{"formula": "Ag₂ZnSiO₄", "sg": "Pc", "xc": "WC", "remark": "doubtful: it includes the strain energy of another functional's geometry", "E_form [eV/atom]": -1.39}
{"formula": "Na₄AgCl₅", "sg": "Immm", "xc": "PBE+D3", "remark": "doubtful: it includes the strain energy of another functional's geometry", "E_form [eV/atom]": -1.66}
{"formula": "CSiO₄", "sg": "P321", "xc": "MS2", "remark": "doubtful: it includes the strain energy of another functional's geometry", "E_form [eV/atom]": -1.54}
{"formula": "Zn8S4Se3Te", "sg": "Pm", "xc": "PET-OMAD-S (machine-learned potential)", "E_form [eV/atom]": -0.69}